First-principles data

Cu3AgZn2Si2S8 in C2 by DFT (LDA) (remark: doubtful: it includes the strain energy of another functional's geometry) → energy of mixing from Cu2ZnSiS4 and Ag2ZnSiS4 in the I-4 structure 15.08 meV/atom